Computed values

formula & symmetry & system & theory & IP [eV] \\
\hline
CsHgTlCl6 & P312 & (11-20) surface, 13.7 Å film & DFT-PBEsol & 7.34 \\
CsCaInBr$_6$ & P312 & (11$\bar{2}$0) facet, 7.2 Å thin film & DFT-PBEsol & 6.83 \\